compound  symmetry  system  theory  remark  result
Pb2Bi2S3Po2  P-3m1  P substituting for Po, 1 in 8  r2SCAN+rVV10+SOC  doubtful: it includes the strain energy of another functional's geometry  ΔE_sub 0.86 eV
Hf5Te4  I4/m, #87  -  r2SCAN+D3(BJ)  -  E_f -0.75 eV atom⁻¹
Ba2SbSnP  P2_1/m, #11  (100)-oriented surface, 14.7 Å film  r2SCAN  -  ionization energy 2.86 eV
Mg4Cd4S4Te3Se  I4/mmm, #139  -  HSE06  -  E_f -0.82 eV atom⁻¹
MoB  I4_1/amd, #141  (100)-oriented surface, 7.8 Å film  HSE06  doubtful: it includes the strain energy of another functional's geometry  surface formation energy 4.08 J m⁻²
Pd2AgSe4  I41/amd  Cu substituting for Ag, 1 in 4  rev-vdW-DF2  -  DOS within ~0.4 eV of E_F 0.477 states/eV per atom
ZnInGeN3  P2_1, #4  neutral Zn-on-Ge antisite (Zn_Ge), 36-atom cell, from the pure elements  r2SCAN  -  formation enthalpy 3.63 eV
CaSc2Pt3  P4/mmm, #123  Co on the Pt site (Co_Pt) (14-fold site), 1 in 12  PBEsol  -  DOS within ~0.4 eV of E_F 0.520 states/eV per atom
HfZrPt2Pd4  P4/mmm, #123  -  PBEsol  -  atomic volume 15.6 A^3/atom
YCo3Ga2  P6/mmm, #191  Zr on the Y site (Zr_Y) (6-fold site), 1 in 6  r2SCAN  -  lattice constant a 8.720 Å; unit cell dimension c 4.021 Å; mean dopant-site bond length (CN = 6) 2.695 Å; volume change per atom -0.826 %
HfTiNiSi2  I-4m2  Zr substituting for Hf, 1 in 5  PBEsol  -  ΔE_sub -0.33 eV
Mg6STe3Se2  C2/m  -  PBEsol  -  aggregate shear-wave velocity V_S 2.901 km/s; Debye temperature from elastic constants 338.6 K
Y2SSe2  Immm  -  PBEsol  -  aggregate shear-wave velocity V_S 2.386 km/s; Debye temperature from elastic constants 264.2 K
InGa7N7As  Pm, #6  neutral missing N atom (v_N) (site 6 of 7), 32-atom cell  r2SCAN  -  DOS within ~0.4 eV of E_F 0.082 states/eV per atom
BaSr2CrF8  P-1, #2  -  HSE06  -  lattice constant a 4.241 Å; b 5.831 Å; unit cell dimension c 8.238 Å
Ca2IrB  R3m, #160  neutral missing Ir atom (v_Ir), 28-atom cell, from the pure elements  PET-MAD-S 1.6 (machine-learned potential)  -  formation enthalpy 1.61 eV
Co2Ni5RuGe2Si6  P1  -  MACE-MPA-0 (machine-learned potential)  -  enthalpy of mixing ΔH_mix from the R3 end members CoNi3GeSi3 and CoRu3GeSi3 -2.421 meV per atom
TaAl7  Fm-3m, #225  neutral Al-on-Ta antisite (Al_Ta), 64-atom cell  optB88-vdW  -  DOS within ~0.4 eV of E_F 0.547 states/eV per atom
LaI3  Cmcm  sheet, 1 layer  HSE06+D3(BJ)  -  theoretical E_g^dir 3.063 eV
CaLaN4  C2, #5  neutral missing N atom (v_N) (site 1 of 2), 24-atom cell  PBEsol  -  DOS within ~0.4 eV of E_F 0.427 states/eV per atom
MnGe2  I4/mcm, #140  Ga on the Ge site (Ga_Ge), 1 in 16  PBEsol  -  lattice constant a 5.861 Å; unit cell dimension c 4.938 Å; mean dopant-site bond length (CN = 15) 2.888 Å; volume change per atom 0.313 %
La5InSe4  I4/m, #87  -  PBEsol  -  bulk modulus B_0 68 GPa
CsRbOsO4  I-4  K dopant on a Rb site, 1 in 4  PBEsol  -  theoretical energy gap between occupied and unoccupied states 1.375 eV
Nb3N2  R-3c, #167  neutral missing Nb atom (v_Nb), 40-atom cell, Nb-rich  PET-OMat-S (machine-learned potential)  -  formation enthalpy 1.72 eV
InGa4NAs4  R3m, #160  Al on the Ga site (Al_Ga) (site 1 of 4), 1 in 16  r2SCAN+D3(BJ)-ATM  doubtful: it includes the strain energy of another functional's geometry  ΔE_sub -0.31 eV
Ti4CoPd  P4/mmm  (110) surface, 8.5 Å film  r2SCAN  -  nearest-neighbor distance averaged over all atoms 2.581 Å; film thickness t from the outermost nuclear positions 6.462 Å; minimum atomic pair distance r_min 2.468 Å
YScAuAg  P4mm, #99  (110)-oriented surface, 4.9 Å film  TM  -  theoretical band-gap energy 0.00 eV
SiP  R-3m  sheet, 2 layers  PET-MAD-S 1.6+D3(BJ) (machine-learned potential)  -  cleaving energy 0.30 J m⁻²
BaSrMg4  F-43m  -  SCAN+rVV10  -  DOS within ~0.4 eV of E_F 0.793 states/eV per atom
YHfCoAs2  P6_3mc, #186  -  PET-OMat-S+D3(BJ) (machine-learned potential)  -  lowest zone-centre optic mode frequency (negative when imaginary) 63.21 cm⁻¹
WPtAu  P4/nmm, #129  (100)-oriented surface, 4.2 Å film  PBEsol  -  theoretical band-gap energy 0.00 eV
HfTiAg2  P4mm  (110) surface, 4.7 Å film  r2SCAN  -  DOS within ~0.2 eV of E_F 1.185 states/eV per atom